Computed values

## tetragonal Al3AgAs2Te2 [P-4m2]
r2SCAN+rVV10, with faces that a learned potential relaxed and DFT didn't results
formation energy of a 5 nm particle, from slabs that a learned potential relaxed and DFT didn't: -0.322 eV per atom